We ran HSE06 on r²SCAN+rVV10 geometries on the 180° (010) wall between ferroelectric domains of Pca21 orthorhombic ZrO2 (tetragonal pattern retained, half-cell shift of the polar layers, ε_a = +3% and ε_b = 0% normal to the polar axis) (remark: not checked against measurements) and found that its DW energy is 180 mJ/m².

When the 180° (110) wall between ferroelectric domains of Pca21 orthorhombic HfO2 (a twin that exchanges a and b, by the operation (b,-a,-c)) is calculated with HSE06 on r²SCAN+rVV10 geometries (remark: not checked against measurements; the cell's two walls differ), the DW energy is 510.2 mJ/m² and the energy barrier for collective wall migration by one step (O remains in its cation tetrahedron) is 117.6 mJ/m².

When the 180° domain wall on (31-40) in wurtzite BeO (an IDB* with a kink every 3½ cells, whose step moves those kinks, at +4% biaxial strain across the polar axis) is calculated with r²SCAN+rVV10 (remark: not checked against measurements), the DW energy is 212.5 mJ/m², the ΔE‡ for a one-step displacement of the whole domain wall, per wall area is 119.5 mJ/m², the electric field at which the barrier to whole-wall motion vanishes at 0 K is 30 MV/cm and the change in polarization across the domain wall is 227.7 μC/cm².

When the 180° domain wall on (10-10) in wurtzite Al0.833Ca0.083Hf0.083N (the zigzag inversion boundary IDB*, one random arrangement of 216 sites) is calculated with r²SCAN on r²SCAN+rVV10 geometries (remark: not checked against measurements), the DW energy is 183 mJ/m² and the mean ΔE_DW,mig (flat wall, single step) is 401 mJ/m².

We ran DFT-r2SCAN on the 180° (100) wall between ferroelectric domains of Pca21 orthorhombic Hf0.5Zr0.5O2 (with the tetragonal pattern kept and the polar layers in register, cations ordered in planes that alternate along c, at +1% biaxial strain across the polar axis) (remark: not checked against measurements) and found that its DW energy is 199.5 mJ/m², its energy barrier for collective wall migration by one step (O remains in its cation tetrahedron) is 108.3 mJ/m² and its cross-wall polarization change (O staying in its cation tetrahedron) is 95.7 μC/cm².

We ran r²SCAN+rVV10 on the 180° wall between polar domains on the (10-10) plane of wurtzite Al0.833Lu0.167N (IDB*-type inversion domain wall (zigzag), one random occupation of a 216-site cell) (remark: not checked against measurements) and found that its DW energy is 206 mJ/m² and its mean ΔE_DW,mig (flat wall, single step) is 489 mJ/m².

We ran r²SCAN+rVV10 on a 180° domain wall lying on (10-10) in R3c LiTaO3 (the X wall) (remark: not checked against measurements; the cell's two walls differ) and found that its DW energy is 93.7 mJ/m² and its ΔE‡ for a one-step displacement of the whole domain wall, per wall area is 14.7 mJ/m².

When the 180° (010) wall between ferroelectric domains of Pca21 orthorhombic Hf0.750Ti0.250O2 (inverted tetragonal order, polar layers lined up across the wall, wall region of Pbca type, single disorder realization, 168 sites) is calculated with r²SCAN+rVV10 (remark: not checked against measurements), the DW energy is -6 mJ/m² and the mean barrier for the wall to move one step, held flat (with oxygen crossing the cation plane) is 217 mJ/m².

When the 180° wall between polar domains on the (10-10) plane of wurtzite Al0.500Sc0.500N (IDB*-type inversion domain wall (zigzag), one random occupation of a 216-site cell) is calculated with r²SCAN+rVV10 (remark: not checked against measurements), the DW energy is 135 mJ/m² and the mean ΔE_DW,mig (flat wall, single step) is 138 mJ/m².

When the 180° wall between polar domains on the (21-30) plane of wurtzite MgS (IDB* with kinks 2.5 u.c. apart, migration step = shift of the existing kinks, -3% biaxial strain ⊥ c) is calculated with DFT-r2SCAN (remark: not checked against measurements), the DW energy is 121.2 mJ/m², the ΔE‡ for a one-step displacement of the whole domain wall, per wall area is 94.7 mJ/m² and the change in polarization across the domain wall is 122.1 μC/cm².

When the 180° wall between polar domains on the (11-20) plane of wurtzite Al0.833Y0.167N (armchair domain wall, single random-alloy snapshot (240 sites)) is calculated with r²SCAN on r²SCAN+rVV10 geometries (remark: not checked against measurements), the DW energy is 236 mJ/m² and the mean ΔE_DW,mig (flat wall, single step) is 243 mJ/m².

We ran HSE06 on r²SCAN+rVV10 geometries on the 180° wall between polar domains on the (31-40) plane of wurtzite InN (IDB* with kinks 3.5 u.c. apart, migration step = shift of the existing kinks, -4% biaxial strain ⊥ c) (remark: not checked against measurements) and found that its DW energy is 274 mJ/m² and its ΔE‡ for a one-step displacement of the whole domain wall, per wall area is 157.5 mJ/m².

When the 180° wall between polar domains on the (31-40) plane of wurtzite SiC (array of kinks spaced 3.5 cells apart on an IDB*, wall moves as the kinks move) is calculated with LDA on r²SCAN+rVV10 geometries (remark: not checked against measurements), the DW energy is 546.4 mJ/m² and the ΔE‡ for a one-step displacement of the whole domain wall, per wall area is 269.2 mJ/m².

We ran DFT-r2SCAN on the 180° domain wall on (21-30) in wurtzite ZnS (an IDB* with a kink every 2½ cells, whose step moves those kinks, at +2% biaxial strain across the polar axis) (remark: not checked against measurements) and found that its DW energy is 148.9 mJ/m², its ΔE‡ for a one-step displacement of the whole domain wall, per wall area is 76.6 mJ/m² and its change in polarization across the domain wall is 121.1 μC/cm².

We ran PBEsol on r²SCAN+rVV10 geometries on the 180° domain wall on (010) in polar orthorhombic (Pca21) Hf0.875Zr0.125O2 (with the tetragonal pattern kept and the polar layers in register, one random arrangement of 216 sites) (remark: not checked against measurements) and found that its DW energy is 380 mJ/m² and its mean barrier for the wall to move one step, held flat (with oxygen staying in its cation tetrahedron) is 63 mJ/m².

We ran r²SCAN+rVV10 on the 180° wall between polar domains on the (10-10) plane of wurtzite AlN (IDB* zigzag inversion domain boundary, +3% biaxial strain perpendicular to the c axis) (remark: not checked against measurements) and found that its DW energy is 220.1 mJ/m², its ΔE‡ for a one-step displacement of the whole domain wall, per wall area is 386.3 mJ/m², its electric field at which the barrier to whole-wall motion vanishes at 0 K is 22 MV/cm and its change in polarization across the domain wall is 241.7 μC/cm².

When the 180° (010) wall between ferroelectric domains of Pca21 orthorhombic Zr0.75Hf0.25O2 (with the tetragonal pattern reversed and the polar layers in register, which is locally Pbca, cations ordered with one Hf in each 12-atom cell) is calculated with DFT-r2SCAN (remark: not checked against measurements), the DW energy is -14.9 mJ/m², the wall-migration energy barrier for a single step of the entire wall, with O moving across the cation plane is 217.5 mJ/m² and the wall polarization change ΔP, with oxygen crossing the cation layer is 136.4 μC/cm².

When the 180° wall between polar domains on the (11-20) plane of wurtzite ZnO (armchair boundary between domains of opposite polarity) is calculated with HSE06 on r²SCAN+rVV10 geometries (remark: not checked against measurements), the DW energy is 166.6 mJ/m² and the ΔE‡ for a one-step displacement of the whole domain wall, per wall area is 131.3 mJ/m².

When the 180° wall between polar domains on the (21-30) plane of wurtzite Ga0.815Sc0.185N (IDB* domain wall, kink-to-kink distance 2½ cells, step carried by the kinks already present, one random site decoration over 216 sites) is calculated with PBEsol on r²SCAN+rVV10 geometries (remark: not checked against measurements), the DW energy is 269 mJ/m².

When the 180° wall between polar domains on the (11-20) plane of wurtzite Ga0.683Sc0.317N (armchair domain wall, single random-alloy snapshot (240 sites)) is calculated with HSE06 on r²SCAN+rVV10 geometries (remark: not checked against measurements), the DW energy is 250 mJ/m² and the mean ΔE_DW,mig (flat wall, single step) is 181 mJ/m².

We ran HSE06 on r²SCAN+rVV10 geometries on the (110) boundary between ferroelectric domains with polarizations 180° apart in tetragonal BaTiO3 (at -1% biaxial strain perpendicular to the polar axis) (remark: not checked against measurements) and found that its DW energy is 19.1 mJ/m².

We ran LDA on r²SCAN+rVV10 geometries on the 180° wall between polar domains on the (21-30) plane of wurtzite CdSe (IDB* with kinks 2.5 u.c. apart, migration step = shift of the existing kinks, -3% biaxial strain ⊥ c) (remark: not checked against measurements) and found that its DW energy is 156 mJ/m² and its ΔE‡ for a one-step displacement of the whole domain wall, per wall area is 90.1 mJ/m².

When the 180° wall between polar domains on the (10-10) plane of wurtzite Al0.833Sc0.083Y0.083N (IDB*-type inversion domain wall (zigzag), one random occupation of a 216-site cell) is calculated with r²SCAN on r²SCAN+rVV10 geometries (remark: not checked against measurements), the DW energy is 187 mJ/m² and the mean ΔE_DW,mig (flat wall, single step) is 491 mJ/m².

When the head-to-tail 90° domain wall on (101) in tetragonal PbTiO3 is calculated with HSE06 on r²SCAN+rVV10 geometries (remark: not checked against measurements), the DW energy is 85.8 mJ/m².